At the DFT-HSE06 level, Li_Rh in RhNb3 [Pm-3n, No. 223] (1-in-8 replacement) shows a substitution energy of 3.3 eV. At the r2SCAN+SOC level, P_Se in Zn7S4Se3 [R3, No. 146] (1-in-6 replacement) shows a substitution energy of 2.3 eV. At the DFT-HSE06 level, Zn_Cu in CuPdHf4 [Cmmm, No. 65] (1-in-6 replacement) (remark: doubtful: it includes the strain energy of another functional's geometry) shows a substitution energy of -0.2 eV. At the SG4 level, Sn_Ta in 2H-TaSe2 [P63/mmc, No. 194] (1-in-8 replacement) (remark: doubtful: it includes the strain energy of another functional's geometry) shows a substitution energy of 3.2 eV. According to DFT-PBEsol, Cs_Ba in Mn2BaGe2 [I4/mmm, No. 139] (1-in-5 replacement) has a substitution energy of 2.1 eV. According to optB88-vdW, Ag_Na in Au3LiNa2 [P63/mmc, No. 194] (1-in-12 replacement) (remark: doubtful: it includes the strain energy of another functional's geometry) has a substitution energy of 0.7 eV. According to MACE-MPA-0 (machine-learned potential), Cu substituting for Ag in hcp Ag [P63/mmc] (1 in 36) has a substitution energy of 0.4 eV. At the DFT-PBEsol level, Au_Pt (site 2 of 4) in Ni3Pt4TiSi8 [Pm, No. 6] (1-in-8 replacement) shows a substitution energy of 1.5 eV. According to DFT-r2SCAN, Ag_Au (5-fold site) in Sn4Au3Sr2Ge [C222, No. 21] (1-in-9 replacement) has a substitution energy of 0.7 eV. According to r2SCAN+rVV10, Al_Hg (site 1 of 2) in GaHg2CuS4 [I-4, No. 82] (1-in-8 replacement) has a substitution energy of -1.2 eV. At the PET-OMat-S (machine-learned potential) level, Mg substituting for Ag in AgCu4Bi [F-43m] (1 in 4) shows a substitution energy of -0.8 eV. According to DFT-r2SCAN, Pb_Sc in thortveitite (Sc2Si2O7) [C2/m, No. 12] (1-in-6 replacement) has a substitution energy of 7.7 eV. At the DFT-HSE06 level, Bi_Sc (14-fold site) in Sc3GeN [Cmcm, No. 63] (1-in-18 replacement) shows a substitution energy of 3.4 eV. At the DFT-PBEsol level, F_O (site 1 of 3) in TaAlCa2O6 [P21/c, No. 14] (1-in-24 replacement) shows a substitution energy of 1.6 eV. At the DFT-PBEsol level, Zn_Cu in Cu4IrTa [F-43m, No. 216] (1-in-16 replacement) shows a substitution energy of -0.2 eV. According to MS1, Ge_W in D019 Ir3W [P63/mmc, No. 194] (1-in-6 replacement) (remark: doubtful: it includes the strain energy of another functional's geometry) has a substitution energy of 1.2 eV. At the DFT-PBEsol level, Pb substituting for In (next to 4 Ca, 2 Ga and 6 In) in Ca2In5Ga [I4/mmm] (1 in 20) shows a substitution energy of 0.1 eV. At the MACE-MPA-0 (machine-learned potential) level, Au_Cu in Cu4YMg [F-43m, No. 216] (1-in-16 replacement) shows a substitution energy of -0.7 eV. At the DFT (LDA) level, Pt substituting for Pd (site 3 of 4) in Pd2BiO4 [P-1] (1 in 8) (remark: doubtful: it includes the strain energy of another functional's geometry) shows a substitution energy of 0.1 eV. According to DFT-PBEsol, Si_In (6-fold site) in brownmillerite In2Ba2O5 (1-in-8 replacement) has a substitution energy of -2.2 eV. At the DFT-PBEsol level, Cu_Ni in NiNb3 [Pm-3n, No. 223] (1-in-8 replacement) shows a substitution energy of 0.6 eV. At the DFT-HSE06 level, Zn_Cu in CuRbO [I4/mmm, No. 139] (1-in-12 replacement) (remark: doubtful: it includes the strain energy of another functional's geometry) shows a substitution energy of 1.0 eV. At the PET-OMAD-S (machine-learned potential) level, P_Sb (site 2 of 7) in Al8AsSb7 [P3m1, No. 156] (1-in-21 replacement) shows a substitution energy of -0.7 eV. According to DFT-HSE06, Pd_Co (site 2 of 2) in Al6Ni3Co2Rh [Amm2, No. 38] (1-in-4 replacement) (remark: doubtful) has a substitution energy of -2.4 eV.